Simulation summary

gaseous MoO(NH2), name: amidooxomolybdenum by G0W0@ωB97X-D3(BJ)//ωB97X-D3(BJ) (remark: not checked against measurements) -> binding energy of occupied level 1 (counted from the highest, with levels of like energy grouped) 7.8 eV, binding energy of occupied level 2 (counted from the highest, with levels of like energy grouped) 8.6 eV, binding energy of occupied level 3 (counted from the highest, with levels of like energy grouped) 9.1 eV, binding energy of occupied level 4 (counted from the highest, with levels of like energy grouped) 10.4 eV, binding energy of occupied level 5 (counted from the highest, with levels of like energy grouped) 10.9 eV, binding energy of occupied level 6 (counted from the highest, with levels of like energy grouped) 11.7 eV
gaseous Rh(iPr-amd), name: (N,N'-diisopropylacetamidinato)rhodium by G0W0@ωB97X-D3(BJ)//ωB97X-D3(BJ) (remark: not checked against measurements; a ground state's spin is unsure; spin-contaminated) -> binding energy of occupied level 1 (counted from the highest, with levels of like energy grouped) 6.4 eV, binding energy of occupied level 2 (counted from the highest, with levels of like energy grouped) 6.5 eV, binding energy of occupied level 3 (counted from the highest, with levels of like energy grouped) 6.8 eV, binding energy of occupied level 4 (counted from the highest, with levels of like energy grouped) 7.8 eV, binding energy of occupied level 5 (counted from the highest, with levels of like energy grouped) 7.9 eV, binding energy of occupied level 6 (counted from the highest, with levels of like energy grouped) 8.3 eV
gaseous AlBr3(py), name: tribromo(pyridine)aluminium by G0W0@ωB97X-D3(BJ)//ωB97X-D3(BJ) -> binding energy of occupied level 1 (counted from the highest, with levels of like energy grouped) 9.9 eV
gaseous CH2ClCH2Cl, name: 1,2-dichloroethane by G0W0@ωB97X-D3(BJ)//ωB97X-D3(BJ) -> binding energy of occupied level 1 (counted from the highest, with levels of like energy grouped) 11.5 eV, binding energy of occupied level 2 (counted from the highest, with levels of like energy grouped) 11.7 eV, binding energy of occupied level 3 (counted from the highest, with levels of like energy grouped) 12.0 eV, binding energy of occupied level 4 (counted from the highest, with levels of like energy grouped) 13.9 eV, binding energy of occupied level 5 (counted from the highest, with levels of like energy grouped) 14.7 eV, binding energy of occupied level 6 (counted from the highest, with levels of like energy grouped) 15.4 eV
gaseous MoO2ClBr, name: bromochlorodioxomolybdenum by G0W0@ωB97X-D3(BJ)//ωB97X-D3(BJ) (remark: not checked against measurements) -> binding energy of occupied level 1 (counted from the highest, with levels of like energy grouped) 11.6 eV, binding energy of occupied level 2 (counted from the highest, with levels of like energy grouped) 12.3 eV, binding energy of occupied level 3 (counted from the highest, with levels of like energy grouped) 12.6 eV, binding energy of occupied level 4 (counted from the highest, with levels of like energy grouped) 12.6 eV, binding energy of occupied level 5 (counted from the highest, with levels of like energy grouped) 12.8 eV, binding energy of occupied level 6 (counted from the highest, with levels of like energy grouped) 13.7 eV
gaseous Cr(CO)4, name: tetracarbonylchromium by G0W0@ωB97X-D3(BJ)//ωB97X-D3(BJ) (remark: not checked against measurements) -> binding energy of occupied level 1 (counted from the highest, with levels of like energy grouped) 7.8 eV, binding energy of occupied level 2 (counted from the highest, with levels of like energy grouped) 8.0 eV, binding energy of occupied level 3 (counted from the highest, with levels of like energy grouped) 14.0 eV, binding energy of occupied level 4 (counted from the highest, with levels of like energy grouped) 14.2 eV, binding energy of occupied level 5 (counted from the highest, with levels of like energy grouped) 15.0 eV, binding energy of occupied level 6 (counted from the highest, with levels of like energy grouped) 15.4 eV
gaseous tBuCl, name: tert-butyl chloride by G0W0@ωB97X-D3(BJ)//ωB97X-D3(BJ) -> binding energy of occupied level 1 (counted from the highest, with levels of like energy grouped) 10.9 eV, binding energy of occupied level 2 (counted from the highest, with levels of like energy grouped) 12.5 eV, binding energy of occupied level 3 (counted from the highest, with levels of like energy grouped) 12.7 eV, binding energy of occupied level 4 (counted from the highest, with levels of like energy grouped) 13.6 eV, binding energy of occupied level 5 (counted from the highest, with levels of like energy grouped) 14.4 eV, binding energy of occupied level 6 (counted from the highest, with levels of like energy grouped) 15.7 eV
gaseous BCl2, name: boron dichloride by G0W0@ωB97X-D3(BJ)//ωB97X-D3(BJ) (remark: not checked against measurements) -> binding energy of occupied level 1 (counted from the highest, with levels of like energy grouped) 9.0 eV, binding energy of occupied level 2 (counted from the highest, with levels of like energy grouped) 12.4 eV, binding energy of occupied level 3 (counted from the highest, with levels of like energy grouped) 12.7 eV, binding energy of occupied level 4 (counted from the highest, with levels of like energy grouped) 13.6 eV, binding energy of occupied level 5 (counted from the highest, with levels of like energy grouped) 13.9 eV, binding energy of occupied level 6 (counted from the highest, with levels of like energy grouped) 14.2 eV